formula & space group & case & theory & average volume per atom [Å³ per atom] \\
\hline
Fe3In4 & C2/m & pressure: 8 GPa & PBEsol & 17 \\
LaAu4Al3 & P4/mmm & - & HSE06 & 20 \\
Au6Si & P4/mmm & - & PET-OMat-S (machine-learned potential) & 18 \\
Ga4NP3 & P3m1 & pressure: 6 GPa & PET-OMat-S+D3(BJ) (machine-learned potential) & 17 \\